With PBEsol, we obtain for RbNa2P in #59 an elastic Debye temperature of 218.7 K.